HfNi₂Si₂ [I4/mmm], r2SCAN structure by DFT-PBEsol => mean Fermi velocity 5.69 ×10⁵ m/s
Mg₃Hg [R32], r2SCAN structure by DFT-PBEsol => mean Fermi velocity 7.27 ×10⁵ m/s